First-principles data

Ba3(AsO4)2 in R-3m by DFT-r2SCAN -> splitting of the top two valence bands 0.00 eV
C₉H₁₃N₄NdO₉ in No. 2 by r2SCAN+rVV10 -> splitting of the top two valence bands 0.50 eV